Simulation summary

## Ti3Cr9Si4 (space group Pm)
DFT (r2SCAN) results
ΔH_f: -0.23 eV/atom

## LaCe2CuN4 (space group Cmcm)
r²SCAN shifted to the HSE06 gap results
static index of refraction (electronic only): 3.17
ε_inf: 10.1
real part of the complex refractive index at 589 nm: 4.09
birefringence Δn at long wavelengths: 0.051
double refraction for 589 nm light: 0.159
direct absorption onset at α = 1 μm⁻¹: 1.88 eV

## WMo4Al (space group C2/m)
DFT (r2SCAN) results
stiffness matrix element C44: 117 GPa
stiffness matrix element C55: 111 GPa
stiffness matrix element C66: 113 GPa
stiffness matrix element C15: 1.7 GPa
stiffness matrix element C25: 8.2 GPa
stiffness matrix element C35: -1.4 GPa

## LiYPtSn (space group F-43m)
DFT (r2SCAN) results
shortest Li–Sn distance: 2.90 Å
shortest Li–Y distance: 2.90 Å
shortest Y–Pt distance: 2.90 Å

## Rb3KAg2Sb2 (space group Pm)
r²SCAN+SOC results
SOC-corrected r2SCAN band gap: 1.45 eV

## Sc4NiGa12 (space group Im-3m)
DFT (r2SCAN) results
absorption cross section per unit volume of a small sphere in water from 400 to 700 nm: 11 μm²/μm³
absorption cross section per unit volume of a small sphere in water from 700 to 1350 nm: 3.5 μm²/μm³

## Sc2Zn3Ge (space group Pmm2)
DFT (r2SCAN) results
plasma frequency: 4.21 eV
Fermi-surface rms average of v_F: 4.48 ×10⁵ m/s
ρ_0 × λ: 13.4 ×10⁻¹⁶ Ω m²
smallest principal plasma frequency: 3.54 eV
Drude plasma energy (maximum over directions): 5.01 eV
ρλ product along the best axis: 9.78 ×10⁻¹⁶ Ω m²

## MgPtZn2 (space group Fm-3m)
DFT (r2SCAN) results
ΔH_f: -0.49 eV/atom

## Fe7Se8 (space group P3121)
DFT (r2SCAN) results
electron effective mass in the ab plane: 1.5 m₀
conduction-band effective mass along c: 13 m₀

## MgCoMn3O8 (space group C2/m)
r²SCAN+U shifted to the HSE06 gap results
direct absorption onset at α = 1 μm⁻¹: 3.43 eV
computed absorption onset relative to the band gap: 0.62 eV
direct absorption onset at α = 10 μm⁻¹: 4.18 eV
direct absorption coefficient at 589 nm: 0.00 per μm
ideal solar conversion efficiency of a 0.5 micron thick PV cell without phonon-assisted absorption: 1.3 %

## RbMnPuSe3 (space group P2_1/m)
r²SCAN+rVV10 results
Rb-site V_zz: -1.91 ×10²¹ V/m²
η of the EFG at Rb: 0.23
magnitude of C_Q(Rb): 6.16 MHz
frequency of the uppermost Rb NQR line: 3.11 MHz
Mn-site V_zz: -2.42 ×10²¹ V/m²
η of the EFG at Mn: 0.71

## Na3Mg2SbSe6 (space group C2/m)
DFT (r2SCAN) results
effective hole mass parallel to b: 0.59 m₀
hole mass along the a-axis: 0.59 m₀
m_h* (⊥ ab plane): 5.6 m₀